Computed values

Compound & System & Method & Remark & Result \\
\hline
P on Si's site with added H near the interface of HfO2/SiO2 on Si0.75Ge0.25(001) strained to Si & depth 3.1 Å in Si$_{0.75}$Ge$_{0.25}$ from interface 1, upper Si$_{0.75}$Ge$_{0.25}$(001)/SiO$_2$ interface & HISS & one site in one model; the passivant doesn't stay bonded at the defect; the same calculation in HSE06 missed its lab check & thermodynamic charge-state transition energy (+2/0) from the valence band top of Si$_{0.75}$Ge$_{0.25}$ 0.01 eV \\
O vacancy near the interface of SiO$_2$ on Si$_{0.75}$Ge$_{0.25}$(110) strained to Si & 0.6 Å from interface 2 in a-SiO$_2$, coordinated by 2 Si & DFT (r2SCAN) & one site in one model; one charge is only metastable; the same calculation in HSE06 missed its lab check & thermodynamic charge-state transition energy (+1/0) from the valence band top of Si$_{0.75}$Ge$_{0.25}$ -2.95 eV \\